{"formula": "RuPtAl4", "sg": "R-3m", "case": "(11-20) surface, 6.2 Å film", "xc": "PET-OMAD-S (machine-learned potential)", "specific surface energy [J m-2]": 1.39}
{"formula": "SrSiV2O8", "sg": "P-3", "case": "(11-20) surface, 7.9 Å film", "xc": "BEEF-vdW", "remark": "doubtful: it includes the strain energy of another functional's geometry", "specific surface energy [J m-2]": 2.23}
{"formula": "Mg1 Se2 Te1 Zn2", "sg": "Imm2", "case": "(100) surface plane, film thickness 4.1 Å", "xc": "HISS", "remark": "doubtful: it includes the strain energy of another functional's geometry", "specific surface energy [J m-2]": 0.28}
{"formula": "Cu6 Ni5 Rh1", "sg": "P2/m", "case": "(001) surface plane, film thickness 12.3 Å", "xc": "r2SCAN", "remark": "doubtful", "specific surface energy [J m-2]": 1.84}
{"formula": "Hf4 N4 Nb1", "sg": "I4/m", "case": "(001) surface plane, film thickness 6.8 Å", "xc": "r2SCAN", "specific surface energy [J m-2]": 1.77}
{"formula": "F8 Ni1 Y2", "sg": "C2/m", "case": "(110) surface plane, film thickness 16.5 Å", "xc": "PET-OMat-S (machine-learned potential)", "specific surface energy [J m-2]": 0.98}
{"formula": "Ag3 Al1 Au4", "sg": "P4/mmm", "case": "(110) surface plane, film thickness 4.2 Å", "xc": "PBEsol", "specific surface energy [J m-2]": 1.11}
{"formula": "Au1 In1 Pd3", "sg": "Cmcm", "case": "(100) surface plane, film thickness 4.6 Å", "xc": "PET-OMat-S (machine-learned potential)", "specific surface energy [J m-2]": 1.08}
{"formula": "Hf1 P2 Sr1", "sg": "R3m", "case": "(11-20) surface plane, film thickness 7.6 Å", "xc": "HSE06", "remark": "doubtful: it includes the strain energy of another functional's geometry", "specific surface energy [J m-2]": 0.93}
{"formula": "Au2 Ca1 Sr1 Zn2", "sg": "P-3m1", "case": "(11-20) surface plane, film thickness 4.5 Å", "xc": "PET-MAD-S 1.6 (machine-learned potential)", "specific surface energy [J m-2]": 0.79}
{"formula": "IrF4", "sg": "Fdd2", "case": "(100) surface, 9.4 Å film", "xc": "SevenNet-l3i5 (machine-learned potential)", "specific surface energy [J m-2]": 0.47}
{"formula": "Ni2 Pd1", "sg": "Immm", "case": "(100) surface plane, film thickness 6.5 Å", "xc": "MACE-MPA-0 (machine-learned potential)", "specific surface energy [J m-2]": 1.98}
{"formula": "Al1 Pd1 Zr2", "sg": "P4/mmm", "case": "(110) surface plane, film thickness 6.4 Å", "xc": "MACE-MPA-0 (machine-learned potential)", "specific surface energy [J m-2]": 1.60}
{"formula": "Al1 Sb2 Sr6", "sg": "P-62m", "case": "(10-10) surface plane, film thickness 22.4 Å", "xc": "optPBE-vdW", "remark": "doubtful: it includes the strain energy of another functional's geometry", "specific surface energy [J m-2]": 0.45}
{"formula": "η-Ti3N2", "case": "(11-20) surface plane, film thickness 7.5 Å", "xc": "HSE06", "remark": "doubtful: it includes the strain energy of another functional's geometry", "specific surface energy [J m-2]": 2.85}
{"formula": "Co2 In1 Y1", "sg": "Pmma", "case": "(001) surface plane, film thickness 21.2 Å", "xc": "MACE-MPA-0 (machine-learned potential)", "specific surface energy [J m-2]": 0.72}
{"formula": "As1 Ba1 Mn2 P1", "sg": "I4mm", "case": "(100) surface plane, film thickness 3.8 Å", "xc": "optB88-vdW", "remark": "doubtful: it includes the strain energy of another functional's geometry", "specific surface energy [J m-2]": 1.34}
{"formula": "Sc2TeS", "sg": "P63/mmc", "case": "(11-20) surface, 3.8 Å film", "xc": "r2SCAN", "specific surface energy [J m-2]": 0.68}
{"formula": "Al2PSb", "sg": "Pmc21", "case": "(110) surface, 10.6 Å film", "xc": "LAK", "remark": "doubtful: it includes the strain energy of another functional's geometry", "specific surface energy [J m-2]": 0.66}
{"formula": "MgCd3SSe3", "sg": "Cm", "case": "(010) surface, 10.6 Å film", "xc": "r2SCAN+D3(BJ)", "remark": "doubtful: it includes the strain energy of another functional's geometry", "specific surface energy [J m-2]": 0.49}
{"formula": "Al1 Au2 Ti1", "sg": "P4/mmm", "case": "(110) surface plane, film thickness 6.5 Å", "xc": "PET-OMat-S (machine-learned potential)", "specific surface energy [J m-2]": 1.07}
{"formula": "Nb1 Ta1 W2", "sg": "Fm-3m", "case": "(110) surface plane, film thickness 4.5 Å", "xc": "HSE06", "remark": "doubtful: it includes the strain energy of another functional's geometry", "specific surface energy [J m-2]": 3.18}
{"formula": "Ba1 Cu2 Ni1", "sg": "R-3m", "case": "(11-20) surface plane, film thickness 8.3 Å", "xc": "HISS", "remark": "doubtful: it includes the strain energy of another functional's geometry", "specific surface energy [J m-2]": 0.82}
{"formula": "Al4 In1 P1 Sb4", "sg": "I-4", "case": "(100) surface plane, film thickness 9.6 Å", "xc": "r2SCAN", "specific surface energy [J m-2]": 1.01}